First-principles data

InGaZnO4 in the amorphous state, Ga atom (bonded to 4 O; 2.83 Å from the defect) at interstitial H (charge -1; as H on metal; nearest metals Ga at 1.6 Å, Zn at 2.0 Å, Ga at 2.8 Å, In at 3.0 Å and Ga at 3.3 Å); HSE06 on r²SCAN geometries (remark: such values missed their lab check; a learned potential made the glass; usually not the lowest form at this charge; includes a lasting rearrangement of the glass); quadrupole coupling C_Q of ⁷¹Ga: -18.0 MHz
a-InGaO (In:Ga = 1:1), Ga atom (bonded to 5 O at 1.86 to 2.04 Å), non-defective cell, melt-quench realization 4; HSE06 on r²SCAN geometries (remark: such values missed their lab check; a learned potential made the glass); quadrupole coupling C_Q of ⁷¹Ga: 6.9 MHz
a-GaZnO (Ga:Zn = 5:1), Ga atom (bonded to 5 O; 2.75 Å from the defect) at an O vacancy holding one H (charge -1; as H on metal; the missing O was bonded to 3 Ga; nearest metals Ga at 1.5 Å, Ga at 1.7 Å, Ga at 2.1 Å, Ga at 3.2 Å and Ga at 3.4 Å); HSE06 on r²SCAN geometries (remark: such values missed their lab check; a learned potential made the glass; metals trap two of the electrons, and in HSE06 such forms are almost never as stable as charge +1); quadrupole coupling C_Q of ⁷¹Ga: 19.5 MHz
a-InGaO (In:Ga = 1:5), Ga atom (bonded to 5 O at 1.81 to 2.09 Å), non-defective cell, melt-quench realization 2; r²SCAN with semicore states (remark: such values missed their lab check; a learned potential made the glass); quadrupole coupling C_Q of ⁷¹Ga: -27.4 MHz
Ga2O3 in the amorphous state, Ga atom (bonded to 4 O; 2.75 Å from the defect) at interstitial H (charge -1; as H on metal; nearest metals Ga at 1.6 Å, Ga at 2.3 Å, Ga at 2.6 Å, Ga at 2.7 Å and Ga at 3.1 Å); LAK on r²SCAN geometries (remark: such values missed their lab check; a learned potential made the glass; usually not the lowest form at this charge; includes a lasting rearrangement of the glass); quadrupole coupling C_Q of ⁷¹Ga: 13.4 MHz
amorphous In-Ga-Zn-O (In:Ga:Zn = 1:1:2), Ga atom (bonded to 4 O at 1.83 to 1.89 Å) (the higher in coupling of 2 such), non-defective cell, melt-quench realization 4; LAK on r²SCAN geometries (remark: such values missed their lab check; a learned potential made the glass); quadrupole coupling C_Q of ⁷¹Ga: 13.6 MHz
amorphous In-Ga-Zn oxide (In:Ga:Zn = 2:3:1), Ga atom (bonded to 4 O; 3.42 Å from the defect) at an O vacancy holding one H (charge -1; as H on metal; the missing O was bonded to 2 In, 1 Ga and 1 Zn; nearest metals In at 1.5 Å, In at 1.8 Å, In at 2.6 Å, In at 2.8 Å and Ga at 3.4 Å); LAK on r²SCAN geometries (remark: such values missed their lab check; a learned potential made the glass; metals trap two of the electrons, and in HSE06 such forms are almost never as stable as charge +1; the sign means little, as η is near 1); quadrupole coupling C_Q of ⁷¹Ga: -14.7 MHz
amorphous In-Ga-Zn oxide (In:Ga:Zn = 4:1:1), Ga atom (bonded to 4 O at 1.81 to 1.89 Å), defect-free, quenched sample 2; DFT-r2SCAN (remark: such values missed their lab check; a learned potential made the glass); quadrupole coupling C_Q of ⁷¹Ga: -12.9 MHz; field-gradient asymmetry η: 0.33
amorphous In-Ga-Zn oxide (In:Ga:Zn = 1:3:6), Ga atom (bonded to 4 O; 3.25 Å from the defect) at an O vacancy holding one H (charge -1; as H on metal; the missing O was bonded to 1 In, 1 Ga and 1 Zn; nearest metals Ga at 2.1 Å, Zn at 2.3 Å, Zn at 3.1 Å, In at 3.4 Å and Zn at 3.5 Å); DFT-r2SCAN (remark: such values missed their lab check; a learned potential made the glass; it may ionize in a larger cell; metals trap two of the electrons, and in HSE06 such forms are almost never as stable as charge +1); quadrupole coupling C_Q of ⁷¹Ga: -11.4 MHz; field-gradient asymmetry η: 0.80
amorphous In-Ga-Zn-O (In:Ga:Zn = 2:2:1), Ga atom (bonded to 4 O at 1.81 to 1.86 Å), non-defective cell, melt-quench realization 8; HSE06 on r²SCAN geometries (remark: such values missed their lab check; a learned potential made the glass); quadrupole coupling C_Q of ⁷¹Ga: 10.7 MHz
amorphous In-Ga-Zn-O (In:Ga:Zn = 4:2:3), Ga atom (bonded to 4 O at 1.80 to 1.89 Å) (the lower in coupling of 2 such), non-defective cell, melt-quench realization 2; DFT-r2SCAN (remark: such values missed their lab check; a learned potential made the glass); quadrupole coupling C_Q of ⁷¹Ga: 15.5 MHz; field-gradient asymmetry η: 0.47
amorphous In-Ga-Zn-O (In:Ga:Zn = 1:3:2), Ga atom (bonded to 4 O at 1.79 to 1.93 Å), non-defective cell, melt-quench realization 3; LAK on r²SCAN geometries (remark: such values missed their lab check; a learned potential made the glass); quadrupole coupling C_Q of ⁷¹Ga: -22.0 MHz